DFT results

Within HSE06 on r2SCAN geometries, an O atom (bonded to 2 In and 2 Zn; 3.92 Å from the defect) at an O vacancy holding two H (charge +2; as one H on metal and a hydroxyl; the missing O was bonded to 2 In and 2 Zn; nearest metals Zn at 1.9 Å, In at 2.4 Å, Zn at 2.7 Å, In at 2.7 Å and Zn at 3.1 Å) in amorphous ternary oxide containing indium and zinc in a mole ratio of 1 to 2 (remark: such values missed their lab check; a learned potential made the glass) is found to have a quadrupole coupling C_Q of ¹⁷O of 1.09 MHz. Within r2SCAN meta-GGA, the Al–Zr complex (AlGa–ZrGa) in beta-Ga<sub>2</sub>O<sub>3</sub> (net charge +1, at the Ga lattice position having 6 O atoms 1.94 to 2.07 Å away) is found to have a Bader charge of Ga (one atom 4.3 Å from the defect's centre) of 1.92 e, a Bader charge of Ga (one atom 4.5 Å from the defect's centre) of 2.00 e and a Bader charge of Ga (one atom 4.7 Å from the defect's centre) of 2.00 e. Within HISS, the N-for-O substitution in amorphous Ga-Zn oxide with 1 Ga to every 1 Zn (O site, pre-defect bonds 1.86/1.87 Å to Ga and 1.93 Å to Zn, E<sub>F</sub> = E<sub>C</sub>, vs. ½N<sub>2</sub> and ½O<sub>2</sub>) (remark: a learned potential made the glass; not checked against measurements, and a related check on crystals missed; a single hole may be bound too weakly; one site in one model) is found to have a formation energy (charge 0) of 4.65 eV. Within optB88-vdW//rev-vdW-DF2, the reaction Al(C2H5)2Cl* → Al(C2H5)2* + Cl* on Al-terminated NiAl(100) (remark: this method puts whole depositions too far uphill) is found to have a reaction energy (each species adsorbed separately) of -0.21 eV.